First-principles data

We ran PBEsol on HSE06 geometries on Ge on Al's site in α-Al2O3 (R-3c) (charge 0, spin 1/2, about C3 symmetry, nucleus: Al with 6 O at 1.85 to 1.97 Å, 3.59 Å from the atom with the most spin, mean of 3 alike) (remark: this charge is never the stable one; the isotropic part lacks core polarization) and found that its ²⁷Al isotropic hyperfine coupling constant is 7.41 MHz and its ²⁷Al anisotropic hyperfine constant b (A∥ = a + 2b) is 0.57 MHz. We ran transition-state theory on optB88-vdW//r2SCAN+rVV10 on the reaction N-H* + MoCl5 → N-MoCl4* + HCl on a-Si$_3$N$_4$ surface at coverages of 4.3 nm⁻² for F and 4.3 nm⁻² for NH (1.16 nm² supercell, gas pressure 10 Pa) (remark: not checked against measurements; its edge-sharing tetrahedra may be unusually reactive; one patch of a glass that a learned potential made; the slab has a lower form) and found that its E$_a$ for desorption of the gaseous product (Arrhenius, 250 °C) is 0.38 eV and its log10 k in s⁻¹ for the product desorption step at 250 °C is 11.2. When interstitial Si in IrSi (Pnma) is calculated with r2SCAN (remark: this method missed its lab check on diffusion in compounds; the perfect crystal would probably distort at 0 K; a lower path may exist; the crystal distorts easily, so it may depend on the cell), the E$_m$ (∥ a) is 1.33 eV. When a vacancy of Sb in free-standing monolayer antimonene (buckled honeycomb) is calculated with r2SCAN+rVV10 (remark: depends on the cell's size; not checked against measurements), the ΔH$_f$ (neutral, Δμ_Sb = 0, bulk Sb reference) is 1.59 eV and the formation energy when neutral (with Sb from the monolayer itself) is 1.78 eV. We ran scalar-relativistic r2SCAN on a neutral Kr atom interacting with a neutral Sr atom in vacuum (lowest electronic state found, unrestricted calculation) and found that its net number of unpaired spins at a separation of 0.7 Å is 0.00, its net number of unpaired spins at a separation of 0.8 Å is 0.00, its net number of unpaired spins at a separation of 0.9 Å is 0.00, its net number of unpaired spins at a separation of 1 Å is 2, its net number of unpaired spins at a separation of 1.1 Å is 2 and its net number of unpaired spins at a separation of 1.2 Å is 4. We ran r2SCAN with a full core hole on an O atom (neighbours Zn at 2.00 Å (which has 3 O), In at 2.09 Å (5 O), Zn at 2.17 Å (5 O), Zn at 2.19 Å (4 O); 2.9 Å from the defect) at an O vacancy (charge 0; the missing O was bonded to 2 In and 2 Zn; nearest metals In at 1.6 Å, Zn at 1.8 Å, Zn at 2.1 Å, In at 2.3 Å and Ga at 3.7 Å) in amorphous InGaZnO_x (In/Ga/Zn molar ratio 5/1/6) (convolved with a 1 eV broadening function, energies calibrated on the observed peak of ZnO) (remark: such values missed their lab check; a learned potential made the glass) and found that its oxygen K-edge XAS onset (0.25 Mb cross-section threshold) is 530.90 eV, its center of mass of the O K-edge XAS spectrum between 528 and 548 eV is 538.25 eV, its photon energy of the 1st of 5 absorption maxima at the oxygen K edge is 532.3 eV, its position of the 2nd of 5 oxygen K-edge absorption peaks is 536.3 eV, its position of the 3rd of 5 oxygen K-edge X-ray absorption peaks is 539.0 eV and its energy of the 4th of 5 peaks in the oxygen K-edge X-ray absorption spectrum is 543.6 eV. When an O atom (bonded to 3 Ga; 2.82 Å from the defect) at an O vacancy (charge 0; the missing O was bonded to 4 Ga; nearest metals Ga at 1.4 Å, Ga at 2.0 Å, Ga at 2.1 Å, Ga at 2.2 Å and Ga at 3.4 Å) in amorphous form of Ga$_2$O$_3$ is calculated with r2SCAN (remark: not checked against measurements; a learned potential made the glass; with the core hole its sign may differ), the initial-state oxygen 1s core-electron binding energy minus its mean value in the film without defects is 0.24 eV and the initial-state O 1s core-level shift (CLS) from the same atom's binding energy in the pristine structure is 0.20 eV. We ran r2SCAN on a La substitutional on Ga in indium gallium zinc oxide (ZnInGaO$_4$) (R3m) and found that its Q$_{Bader}$(La), q = 0 is 2.07 e.